DFT results

TiSi2 (No. 70), suspended (001)-oriented film, 0.64 nm in thickness,, cell axes a, b, c in order of increasing length, atomic layers: 3, adsorbate: ordered atomic H on the top side, areal density: 5.1 atoms/nm²
functional: RPBE on rescaled r2SCAN geometries
remark: this method missed its lab check on elements' work functions
(Φ_top + Φ_bottom)/2: 3.89 eV

NO* on Al/Ni-terminated NiAl(110), in-plane cell area 0.94 nm²
functional: rev-vdW-DF2
remark: the surface itself rearranges
work function at an adsorbate density of 8.5 nm⁻²: 6.20 eV
Δq_Bader per adsorbate (mean, negative for electron gain) at 8.5 nm⁻²: -1.53 e

CoSi2(111)-Si surface carrying an atomic F adlayer, in-plane cell area 1.12 nm²
functional: rev-vdW-DF2
remark: lies above a mixture of thinner and denser layers in rev-vdW-DF2
work function at an adsorbate density of 3.6 nm⁻²: 5.90 eV
Δq_Bader per adsorbate (mean, negative for electron gain) at 3.6 nm⁻²: -0.85 e
work function at an adsorbate density of 5.4 nm⁻²: 6.27 eV
Δq_Bader per adsorbate (mean, negative for electron gain) at 5.4 nm⁻²: -0.84 e

CH3O overlayer on tetragonal WSi2(112) with Si termination, in-plane cell area 1.24 nm²
functional: rev-vdW-DF2
remark: the surface itself rearranges; may be far too high, as forms that rebuild the surface were set aside
work function at an adsorbate density of 11.3 nm⁻²: 2.56 eV
Δq_Bader per adsorbate (mean, negative for electron gain) at 11.3 nm⁻²: -0.81 e

CH2CHCHCH2-covered Ru(10-15), in-plane cell area 1.35 nm²
functional: rev-vdW-DF2
work function at an adsorbate density of 0.7 nm⁻²: 4.50 eV
Δq_Bader per adsorbate (mean, negative for electron gain) at 0.7 nm⁻²: -0.36 e
work function at an adsorbate density of 1.5 nm⁻²: 4.18 eV
Δq_Bader per adsorbate (mean, negative for electron gain) at 1.5 nm⁻²: -0.40 e
work function at an adsorbate density of 2.2 nm⁻²: 4.11 eV
Δq_Bader per adsorbate (mean, negative for electron gain) at 2.2 nm⁻²: -0.38 e

Cu (Fm-3m), free-standing 1.24 nm thick (111) film, 6 atomic layers, with 9 N atoms/nm² adsorbed in an ordered layer on the top face
functional: PBEsol on rescaled r2SCAN geometries
remark: this method missed its lab check on elements' work functions
(Φ_top + Φ_bottom)/2: 5.76 eV

initially bare Ir(111), after adsorbing 15.7 F per nm², 0.76 nm² cell
functional: RPBE//r2SCAN+rVV10
remark: r2SCAN+rVV10 missed its lab check on level shifts
work function: 8.29 eV
ΔΦ relative to the unmodified surface: 2.93 eV

W(110) with a (2×1) overlayer of 0.5 ML O in threefold hollow sites, full inhibitor layer of (dimethylamino)trimethylsilane (bound by SiMe3(NMe2) → SiC3H9* + C2H6N*), A = 1.70 nm², θ = 1.2 molecules nm⁻²
functional: r2SCAN+rVV10
remark: sensitive to the site
work function: 3.63 eV

RhAl (Pm-3m), free-standing 1.83 nm diameter [110] nanowire, 84 atoms per repeat, as Al42Rh42
functional: RPBE on rescaled r2SCAN geometries
remark: this method missed its lab check on elements' work functions
work function: 4.07 eV

an adlayer of SiCl on Mo(110), 1.12 nm² cell
functional: rev-vdW-DF2
remark: at best metastable in rev-vdW-DF2
work function at an adsorbate density of 0.9 nm⁻²: 5.14 eV
Δq_Bader per adsorbate (mean, negative for electron gain) at 0.9 nm⁻²: -0.37 e
work function at an adsorbate density of 12.5 nm⁻²: 5.07 eV
Δq_Bader per adsorbate (mean, negative for electron gain) at 12.5 nm⁻²: -0.12 e

Ta (Im-3m), free-standing 0.79 nm diameter [100] nanowire, 9 atoms per repeat
functional: PBEsol on rescaled r2SCAN geometries
remark: this method missed its lab check on elements' work functions
work function: 4.03 eV

adsorbed layer of P atoms on Ni/Si-terminated NiSi(111), in-plane cell area 1.16 nm²
functional: rev-vdW-DF2
work function at an adsorbate density of 7.8 nm⁻²: 5.16 eV
Δq_Bader per adsorbate (mean, negative for electron gain) at 7.8 nm⁻²: -0.61 e
work function at an adsorbate density of 10.4 nm⁻²: 4.96 eV
Δq_Bader per adsorbate (mean, negative for electron gain) at 10.4 nm⁻²: -0.53 e
work function at an adsorbate density of 13.0 nm⁻²: 4.80 eV
Δq_Bader per adsorbate (mean, negative for electron gain) at 13.0 nm⁻²: -0.35 e